Q: What does DFT-HSE06 give for CaAg<sub>2</sub>ZrF<sub>8</sub> (112) (space group I-4) (outermost layer 3 F, subsurface CaAg<sub>2</sub>ZrF, from the bulk band edges)?
A: The ionization potential is 7.94 eV.

Q: What does r2SCAN with HSE06 band edges give for S on F's site in AuOF (space group R-3)?
A: The no. of unpaired electrons for defect charge +1 is 2, the no. of unpaired electrons for defect charge 0 is 1 and the no. of unpaired electrons for defect charge -1 is 0.00.

Task: estimate the DFT-HSE06 result for the (Al<sub>Zn</sub> + V<sub>Zn</sub>) complex in zinc selenide (ZnSe).
Answer: (-/0) CTL above the VBM 0.38 eV and (-/0) CTL below the CBM 2.04 eV

Q: What does DFT-r2SCAN give for a randomly substituted solid solution of YGe<sub>0.5</sub>Ga<sub>0.5</sub> (space group Cmcm)?
A: The average volume per atom is 23.2 Å^3/atom.

Task: estimate the DFT-HSE06 result for V<sub>Rb</sub> in Rb<sub>2</sub>NaHoF<sub>6</sub> (space group I4/m) (remark: further charges may be stable; 4f levels left out).
Answer: (-/0) CTL above the VBM 0.97 eV and (-/0) CTL below the CBM 7.92 eV

Task: estimate the DFT-HSE06 result for Nb<sub>Mo</sub> in LiInMo<sub>3</sub>O<sub>8</sub> (space group P3m1).
Answer: (0/+) CTL above the VBM 0.84 eV, (0/+) CTL below the CBM 1.84 eV, (-/0) CTL above the VBM 1.57 eV and (-/0) CTL below the CBM 1.11 eV

Q: What does DFT-r2SCAN give for LiB<sub>13</sub>C<sub>2</sub> (110) (space group Imma) (outermost layer B, subsurface B, from the bulk band edges)?
A: The ionization potential is 5.79 eV.

Q: What does DFT-HSE06 give for Mo<sub>Ga</sub> in gallium nitride (GaN) (remark: further charges may be stable)?
A: The ZPL position for electron capture by a center of charge +2 is 1.89 eV, the reorganization energy for electron capture by the q = +2 defect is 0.62 eV, the mean phonon energy ħω for electron capture at q = +2 is 87 meV, the lower bound to the Huang-Rhys S factor for electron capture at a centre in charge state +2 is 7.2, the classical energy barrier to non-radiative electron capture by the defect in charge state +2 is 0.64 eV and the PL peak position for radiative electron capture by the +2 charge state is 1.26 eV.

Task: estimate the DFT-r2SCAN result for Mo migration by the interstitial mechanism in ZnO (space group P63mc) (wurtzite, charge +4, unpaired electrons: 2) (remark: In r2SCAN a form with the displaced host atom further from the guest, or the host further rearranged, lies up to 0.8 eV below the lowest compact form).
Answer: E<sub>m</sub> in the (0 0 1) plane 1.06 eV and upper limit of the migration energy for three-dimensional diffusion 1.12 eV

Q: What does DFT-r2SCAN give for Sr<sub>3</sub>CoIrO<sub>6</sub> (10-11) (space group R-3c) (outermost layer Sr, subsurface O, from the bulk band edges)?
A: The ionization potential is 3.23 eV.

Task: estimate the r2SCAN with HSE06 band edges result for interstitial O in Na3Cd2AsO6 (space group C2/m) (in the growth that favours it most).
Answer: defect formation energy at the valence band maximum (q = +1) 1.70 eV, defect formation energy at the valence band maximum (q = 0) 2.70 eV, defect formation energy at the valence band maximum (q = -1) 5.39 eV and defect formation energy at the valence band maximum (q = -2) 8.58 eV

Q: What does r2SCAN with HSE06 band edges give for Li<sub>Mg</sub> in Mg<sub>2</sub>ZnO<sub>3</sub> (space group P-3m1) (remark: further charges may be stable)?
A: The no. of unpaired electrons for defect charge 0 is 1 and the no. of unpaired electrons for defect charge -1 is 0.00.

Q: What does DFT-r2SCAN give for the (001) surface of CuGa2S4 (space group P-42m) (ending in half a plane of Cu over 2 S)?
A: The isotropic surface stress f (tensile positive) is 0.3 N/m.

Task: estimate the DFT-r2SCAN result for C on O's site next to Mg on Si's site in α-quartz SiO2 (space group P3221) (remark: C_O–Mg_Si(+1) may not be converged).
Answer: (0/+) CTL above the VBM 3.40 eV

Q: What does DFT-HSE06 give for Al<sub>Mg</sub> in MgZn<sub>2</sub>Te<sub>3</sub> (space group Cc)?
A: The (-/+) CTL above the VBM is 2.38 eV and the (-/+) CTL below the CBM is 0.21 eV.

Q: What does DFT-HSE06 give for the (Ti<sub>Hf</sub> + F<sub>i</sub>) complex in m-hafnium oxide (remark: the host may rearrange around Ti_Hf–F_i(0); Ti_Hf–F_i can rearrange into a lower defect; shallow levels aren't counted)?
A: The most positive stable charge state is 0 e.

Q: What does r2SCAN with HSE06 band edges give for F<sub>S</sub> in LaCuS<sub>2</sub> (space group P2<sub>1</sub>/c) (4e site, x = 0.09, y = 0.73, z = 0.5, in the growth limit that most favours the defect) (remark: further charges may be stable)?
A: The defect formation enthalpy with the Fermi energy at midgap is 1.37 eV.

Q: What does r2SCAN on a learned potential's paths give for interstitial aluminum (Al<sub>i</sub>) diffusion in Pt<sub>2</sub>Al<sub>3</sub> (space group P-3m1) (path: the easiest)?
A: The migration barrier is 0.71 eV.

Q: What does DFT-r2SCAN give for Zr4AlC2 (space group Cmcm)?
A: The average volume per atom is 16.7 Å^3/atom.

Task: estimate the r2SCAN+rVV10 result for LiNO₂·H₂O (space group P2₁/c).
Answer: layer exfoliation energy 38.6 meV/Å², E<sub>exf</sub> per atom 54 meV atom⁻¹, ionization potential of the 2D sheet 5.80 eV and χ (monolayer) 2.57 eV

Task: estimate the r2SCAN with HSE06 band edges result for Ba<sub>Ni</sub> in hexagonal perovskite barium nickelate.
Answer: zero-phonon energy for hole capture at a centre of charge 0 1.69 eV, Franck–Condon relaxation energy on hole trapping by the 0 charge state 0.58 eV, mean phonon energy ħω for hole capture at q = 0 41 meV, lower limit on the Huang–Rhys factor for hole capture by a center of charge 0 14.3, ΔE<sub>b</sub> (classical, nonradiative hole capture, q = 0) 0.52 eV and emission peak energy for radiative hole capture in charge state 0 1.10 eV

Task: estimate the RPA+ on HSE06's orbitals result for interstitial phosphorus (P<sub>i</sub>) diffusion in 3C-silicon carbide (+1 charge state, unpaired electrons: 2) (remark: If the spin changes on the way, to 0 unpaired electrons, the barrier in HSE06 could be as low as 2.20 eV; The program warned of lost_moment; this method missed its lab check).
Answer: migration energy for three-dimensional diffusion 2.22 eV

Q: What does r2SCAN+rVV10 give for NiPdNbTe3 (space group P21/m)?
A: The layer exfoliation energy is 23.0 meV/Å², the E<sub>exf</sub> per atom is 80 meV atom⁻¹, the N(E<sub>F</sub>) of the monolayer is 0.29 per eV per atom, the single-layer work function Φ is 4.77 eV and the monolayer thickness excluding van der Waals radii is 3.95 Å.

Q: What does r2SCAN+U+rVV10 give for the (31-1) facet of vanadium tetrafluoride (VF<sub>4</sub>) (space group P2<sub>1</sub>/c) (outermost layer F (out of V<sub>2</sub>F<sub>2</sub>), subsurface 2 F, F, V<sub>2</sub>F (out of V<sub>2</sub>F<sub>2</sub>) and F)?
A: The change in distance of the outermost F atoms from the slab midplane on relaxation is -0.17 Å.

Task: estimate the DD-RSH-CAM result for W<sub>Sn</sub> in tetragonal rutile tin dioxide (remark: further charges may be stable).
Answer: spectral width of the emission at T = 300 K (h⁺ capture, initial q = +1) 0.68 eV

Q: What does DD-RSH-CAM give for V<sub>Cu</sub> in stannite copper zinc germanium sulfide (space group I-42m)?
A: The (-/0) CTL above the VBM is 0.57 eV and the (-/0) CTL below the CBM is 1.57 eV.

Q: What does r2SCAN with HSE06 band edges give for Li<sub>Ca</sub> in CaZn<sub>2</sub>As<sub>2</sub> (space group P-3m1) (defect formation energy minimized over growth conditions)?
A: The defect formation enthalpy with the Fermi energy at midgap is -0.35 eV.

Task: estimate the r2SCAN with HSE06 band edges result for N<sub>Se</sub> in Cu<sub>2</sub>MgSiSe<sub>4</sub> (space group Pmn2<sub>1</sub>) (at (0, 0.7, 0.34) on Wyckoff site 2a, growth optimized to form this defect) (remark: further charges may be stable).
Answer: defect formation enthalpy with the Fermi energy at midgap 2.04 eV

Task: estimate the r2SCAN with HSE06 band edges result for Zr<sub>Y</sub> in rock-salt yttrium nitride (defect formation energy minimized over growth conditions) (remark: further charges may be stable; Its formation energy is below zero at every Fermi level, so either the crystal takes up this defect in bulk, or a competing phase that would limit it isn't listed).
Answer: defect formation energy at the valence band maximum (q = +1) -1.44 eV and defect formation energy at the valence band maximum (q = 0) -0.34 eV

Task: estimate the r2SCAN+rVV10 with HSE06 band edges result for Te<sub>Ga</sub> in gallium(III) telluride (Ga<sub>2</sub>Te<sub>3</sub>) (space group Cc) (4a position with (x, y, z) = (0.03, 0.25, 0.5)).
Answer: luminescence band width at 300 K for capture of an electron by the defect with charge 0 0.35 eV

Q: What does r2SCAN with HSE06 band edges give for Ni<sub>In</sub> in BaIn<sub>2</sub>O<sub>4</sub> (space group P2<sub>1</sub>/m) (2e site, x = 0.84, y = 0.25, z = 0.89, in the growth limit that most favours the defect)?
A: The defect formation enthalpy with the Fermi energy at midgap is 0.56 eV.

Task: estimate the DFT-r2SCAN result for GdCu2 (space group Imma).
Answer: net spin moment 0.00 μ_B/atom